Computed values

At the ωB97X-D3(BJ) level, gaseous SO(OH)2⁺ (doublet, cation of: sulfurous acid) shows a shortest sulfur–oxygen bond length of 1.423 Å, a longest S–O bond length of 1.544 Å and a R_O–H of 0.980 Å.